Simulation summary

| Crystal | Space group | Case | Functional | Remark | Result |
|---|---|---|---|---|---|
| Ba2SrFe2PbO9 | P-3m1, #164 | - | DFT (r2SCAN) | - | enthalpy of formation -2.11 eV per atom |
| indium gallium aluminum oxide InGa2AlO6 | C2/c, #15 | (0 0 1) slab, t_film = 5.2 Å | r2SCAN+rVV10 | - | conduction band minimum below the vacuum level 4.94 eV |
| palladium platinum germanide PdPtGe | I-4m2, #119 | (1 0 0) slab, t_film = 6.0 Å | rVV10 | - | theoretical band gap 0.00 eV |
| yttrium iridium silicide Y2IrSi2 | C2/m, #12 | - | DFT (LDA) | - | mean density of states in a window of roughly ±0.4 eV centred on EF 0.607 states/eV per atom |
| intermetallic Mg4La2PtPd | Amm2, #38 | - | SevenNet-0 (machine-learned potential) | - | B0 57 GPa |
| intermetallic RhPtNiAl3 | P4mm, #99 | - | DFT (r2SCAN) | - | lattice parameter along the a axis 2.931 Å; c-axis length 9.174 Å |
| intermetallic Fe5Ir | P4/mmm, #123 | (1 0 1) slab, t_film = 10.7 Å | r2SCAN+rVV10 | - | surface energy 2.96 J m-2 |
| NaLi3Mn2Br4Cl4 | Pm, #6 | - | SCAN | - | theoretical band gap 2.91 eV |
| TaNbC | P3m1 | (11-20) surface, 4.7 Å film | DFT-PBEsol | - | mean density of states in a window of roughly ±0.2 eV centred on EF 0.825 states/eV per atom |
| intermetallic Rh8Cu | I4/mmm, #139 | (1 1 0) slab, t_film = 5.6 Å | DFT (r2SCAN) | - | theoretical band gap 0.00 eV |
| Ti3AsN | Cmcm, #63 | neutral N-on-As antisite, 30-atom supercell, elemental reference states | OFR2 | doubtful: it includes the strain energy of another functional's geometry | E_form 1.01 eV |
| beryllium copper gallium telluride Be2CuGaTe4 | I-42m, #121 | In atom occupying a Ga lattice site, 1/4 substitution | r2SCAN+D3(BJ) | doubtful: it includes the strain energy of another functional's geometry | energy of substitution 0.13 eV |
| NiAu4Cu5 | P4/mmm | (110) surface, 7.9 Å film | r2SCAN+rVV10 | - | surface energy 1.74 J m-2 |
| layered perovskite K2NiF4 | - | (0 0 1) slab, t_film = 19.4 Å | PBEsol+DMFT | not the ground state | largest paramagnetic-state d-shell local moment at long times 1.931 Bohr magnetons; maximum short-time (τ = 0) d-shell moment 1.948 Bohr magnetons |
| La5Ir2Zn5 | C2/m | - | BLYP | doubtful: it includes the strain energy of another functional's geometry | enthalpy of formation -0.51 eV per atom |
| cesium copper gold chloride Cs2CuAuCl6 | I4/mmm, #139 | F atom occupying a Cl lattice site (next to 1 Au), 1/18 substitution | vdW-DF3-opt2 | - | theoretical largest gap near EF 1.640 eV; theoretical energy gap between occupied and unoccupied states 0.351 eV |